First-principles data

Compound & Symmetry & Case & Functional & Remark & Result & experimental value \\
\hline
Nb5Te4 & I4/m & - & DFT (PBEsol) & - & lattice parameter a 10.28 Å; lattice parameter c 3.628 Å & a = 10.231, c = 3.719 Å (Ti5Te4 type) \\
orthorhombic perovskite BTO & - & Cd$_\text{Ti}$, dopant: Cd, 25% & DFT (PBEsol) & - & lattice parameter a 4.041 Å; cell parameter along the b axis 5.716 Å; lattice parameter c 5.717 Å; ⟨d⟩ from the doped site to its 6 NNs 2.164 Å; ΔV$_{atom}$/V$_{atom}$ 4.106 % & - \\
Sb$_{4}$Se$_{3}$ & R$\bar{3}$m & - & r2SCAN+D3(BJ) & - & lattice parameter a 4.116 Å; lattice parameter c 40.46 Å & - \\
silver gallium telluride (AgGaTe$_{2}$) & I$\bar{4}$2d & Li$_\text{Ga}$, 1 out of 8 & r2SCAN meta-GGA & - & lattice parameter a 6.290 Å; lattice parameter c 12.36 Å; ⟨d⟩ from the doped site to its 4 NNs 2.697 Å; ΔV$_{atom}$/V$_{atom}$ -0.332 % & - \\
lead(II,IV) oxide (Pb$_{3}$O$_{4}$) & Pbam & P$_\text{Pb}$ (site 1 of 2), 1 out of 12 & r2SCAN meta-GGA & doubtful & lattice parameter a 6.909 Å & - \\
Mg$_{2}$PtPd & Cmmm & Ni$_\text{Pt}$, 1 out of 8 & r2SCAN meta-GGA & - & lattice parameter a 6.038 Å; cell parameter along the b axis 6.812 Å; lattice parameter c 3.003 Å; ⟨d⟩ from the doped site to its 12 NNs 2.800 Å; ΔV$_{atom}$/V$_{atom}$ -0.580 % & - \\
rock-salt tin monoselenide & - & Zn$_\text{Sn}$, 1 out of 16 & r2SCAN meta-GGA & doubtful: the cells may differ in a second way, such as a distortion that only some of them made, so their differences needn't come from the stated change & lattice parameter a 6.082 Å; ⟨d⟩ from the doped site to its 6 NNs 3.044 Å; ΔV$_{atom}$/V$_{atom}$ 2.763 % & - \\
silver tetracyanoborate (AgBC$_{4}$N$_{4}$) & P$\bar{4}$3m & Co$_\text{Ag}$, 1 out of 4 & r2SCAN meta-GGA & - & lattice parameter a 5.642 Å; ⟨d⟩ from the doped site to its 4 NNs 1.911 Å; ΔV$_{atom}$/V$_{atom}$ -5.229 % & - \\
KLa$_{2}$TaO$_{6}$ & R3 & Ti$_\text{Ta}$, 1 out of 4 & HSE06 hybrid DFT & - & lattice parameter a 6.070 Å; lattice parameter c 14.43 Å; ⟨d⟩ from the doped site to its 6 NNs 1.982 Å; ΔV$_{atom}$/V$_{atom}$ -0.553 % & - \\
Ta$_{5}$V$_{2}$C$_{7}$ & R$\bar{3}$m & W$_\text{Ta}$ (site 3 of 3), dopant: W, 20% & r2SCAN meta-GGA & - & lattice parameter a 3.096 Å; lattice parameter c 52.69 Å; ⟨d⟩ from the doped site to its 6 NNs 2.172 Å; ΔV$_{atom}$/V$_{atom}$ -1.111 % & - \\
TiPd$_{2}$ & I4/mmm & Lu$_\text{Pd}$, 1 out of 18 & r2SCAN meta-GGA & - & lattice parameter a 3.252 Å; lattice parameter c 8.864 Å; ⟨d⟩ from the doped site to its 14 NNs 2.956 Å; ΔV$_{atom}$/V$_{atom}$ 2.636 % & - \\
Ta$_{6}$Nb & R$\bar{3}$ & - & r2SCAN meta-GGA & - & lattice parameter a 12.36 Å; lattice parameter c 2.864 Å; density ρ 15.48 g/cc; avg. NN distance r$_{NN}$ 2.849 Å; separation of the closest pair of atoms 2.848 Å & - \\
Ge$_{3}$Si$_{8}$C & P3m1 & As$_\text{Si}$ (site 5 of 8), 1 out of 32 & r2SCAN meta-GGA & - & lattice parameter a 3.787 Å; lattice parameter c 18.54 Å; ⟨d⟩ from the doped site to its 4 NNs 2.433 Å; ΔV$_{atom}$/V$_{atom}$ 0.155 % & - \\
delafossite cuprous aluminate & R$\bar{3}$m & Ir$_\text{Al}$, 1 out of 7 & HSE06 hybrid DFT & - & lattice parameter a 2.894 Å; lattice parameter c 16.96 Å; ⟨d⟩ from the doped site to its 6 NNs 2.042 Å; ΔV$_{atom}$/V$_{atom}$ 2.923 % & - \\
LaCoC & P42/mmc & - & r2SCAN meta-GGA & - & lattice parameter a 3.646 Å; lattice parameter c 7.745 Å & - \\
rock-salt yttrium nitride & Fm$\bar{3}$m & Br$_\text{N}$, 1 out of 16 & r2SCAN meta-GGA & - & lattice parameter a 4.949 Å; ⟨d⟩ from the doped site to its 6 NNs 2.690 Å; ΔV$_{atom}$/V$_{atom}$ 3.314 % & - \\